Simulation summary

Ga3Pd, slab cut parallel to the (100) plane, slab thickness of about 8 Å / optB88-vdW (remark: doubtful) / density of electronic states g(E) within roughly 0.2 eV on either side of the Fermi level: 0.345 states/eV per atom
MoIr2Co in Amm2, neutral Co vacancy, 32-atom cell / DFT-PBEsol (remark: doubtful: the cells may be in different spin or electronic states, so their differences needn't come from the stated change) / spin polarization around the Fermi energy: 1.24 % / total spin moment per cell: 1.492 Bohr magnetons / maximum spin magnetic moment on a single atom: 0.586 Bohr magnetons
Y2GeCl2 in R-3m, sheet, 2 layers / HSE06+D3 / cleavage energy Ecl: 0.17 J/m^2
ZnBeS2 in No. 115, Te atom occupying a S lattice site, 1 of 16 replaced / DFT-r2SCAN / unit cell dimension a: 3.643 Å / lattice constant c: 5.236 Å / average distance from the dopant site to its 4 nearest neighbors: 2.461 Å / change in cell volume per atom: 2.836 %
(010)-oriented W3Ta surface in No. 71, film 9.0 angstroms in thickness / HISS / calculated Eg: 0.00 eV
MgTiCu4 in F-43m, neutral Ti vacancy, 24-atom cell / HISS / density of electronic states g(E) within roughly 0.4 eV on either side of the Fermi level: 0.448 states/eV per atom
tetradymite-type Sb2SeTe2 in No. 166, Ti atom occupying a Sb lattice site, 1 of 14 replaced / vdW-DF-C09 (remark: doubtful: the moment doesn't fit the electron count, so bands are partly filled on this k-mesh) / total spin moment per cell: 0.750 Bohr magnetons / maximum spin magnetic moment on a single atom: 0.694 Bohr magnetons
HfNiGe in F-43m, (110) surface, 12.3 Å film / DFT-HSE06 / calculated Eg: 0.38 eV
CrIrNi in P21/m / PET-OMat-S (machine-learned potential) / E_f: -0.15 eV/atom
CuSnBaSe3, slab cut parallel to the (001) plane, slab thickness of about 9 Å, indexed in the ordered cell, Se atoms nearest the surface replaced with S / MS-B86bl / density of electronic states g(E) within roughly 0.2 eV on either side of the Fermi level: 0.597 states/eV per atom
CrAs2 in No. 36 / DFT-PBEsol / frequency of the lowest Γ-point optical mode (negative values denote imaginary frequencies): 131.3 1/cm
CaIrAl4Si2 in P4/mmm / optB88-vdW / density of electronic states g(E) within roughly 0.4 eV on either side of the Fermi level: 0.218 states/eV per atom
Ni2AuIn2 in P3m1, Ag substituting for Ni (next to 6 Au, 2 In and 3 Ni), 1 in 12 / DFT-r2SCAN / unit cell dimension a: 4.337 Å / lattice constant c: 10.60 Å / average distance from the dopant site to its 11 nearest neighbors: 2.808 Å / change in cell volume per atom: 1.982 %
V7Rh in I4/mmm / DFT-PBEsol / density of electronic states g(E) within roughly 0.2 eV on either side of the Fermi level: 0.842 states/eV per atom / Voigt–Reuss–Hill shear modulus: 77.45 GPa / isotropic Young's modulus in the Voigt–Reuss–Hill (VRH) scheme: 207.7 GPa / elastic modulus C11: 308.9 GPa / elastic modulus C12: 193.5 GPa / elastic modulus C13: 149.0 GPa
PtSn2S5Se, freestanding sheet / HSE12 (remark: doubtful) / electron affinity: 4.26 eV
MgHf12In3 in P4/mmm / DFT-PBEsol / density of electronic states g(E) within roughly 0.4 eV on either side of the Fermi level: 0.822 states/eV per atom
(100)-oriented VTi2Si2Ge surface in No. 65, film 10.6 angstroms in thickness / r²SCAN+rVV10 / surface energy: 1.79 J/m^2
pyrite-type MgO2, Se atom occupying an O lattice site, 1 of 32 replaced / DFT-HSE06 (remark: doubtful: it includes the strain energy of another functional's geometry) / ΔE_sub: 3.25 eV
Zr2La2GeO9 in No. 12, N atom occupying an O lattice site (site 3 of 7), 1 of 18 replaced / DFT-r2SCAN / calculated electronic gap between occupied and empty levels: 1.458 eV
SnFr2I4 in No. 139 / DFT-PBEsol / V/N: 51.6 Å³ per atom
Ni3Pd3Fe2Mn in No. 155 / DFT-PBEsol / calculated Eg: 0.00 eV
IrMg2Ca in No. 63, Ag atom occupying a Mg lattice site, 1 of 16 replaced / DFT-PBEsol / ΔE_sub: 0.53 eV
In2Y3La in No. 26 / DFT-HSE06 (remark: doubtful: it includes the strain energy of another functional's geometry) / E_f: -0.47 eV/atom
AgPt2, slab cut parallel to the (11-20) plane, ~12 Å slab cut parallel to {110} of the cubic parent structure, with Au occupying the outermost Ag sites / optPBE-vdW / work function Φ: 5.42 eV